Simulation summary

With DFT-PBEsol, we obtain for Ca2LuO6Sb (R-3) a calculated maximum gap around the Fermi energy of 3.603 eV and a calculated gap between the highest occupied and lowest unoccupied levels of 3.603 eV. Calculations on MgNiSc2(110) (P4/mmm) (9.0 Å film) with DFT (r2SCAN) yield a WF of 3.40 eV. Calculations on BrCl5Cs2Ge(100) (I4mm) (11.0 Å film) with hybrid DFT (HSE06) yield an average nearest-neighbor distance of 2.617 Å, a film thickness measured between the outermost atomic centers of 10.67 Å and a separation of the closest pair of atoms of 2.276 Å. With DFT-PBEsol, we obtain for Y substituting for Sc (11-fold site) in Sc6WSb2 (P31m) (1 in 18) a substitution energy of -0.18 eV.